First-principles data

Formula, Symmetry, Theory, Theoretical band gap [eV]
WMgN₂, P-6m2, HSE06, 1.21